surface reaction CNCO_ads → CN_ads + CO_ads over Ru(10-15)
functional: RPBE//rev-vdW-DF2
remark: not checked against measurements
reaction energy (each species adsorbed separately): -1.26 eV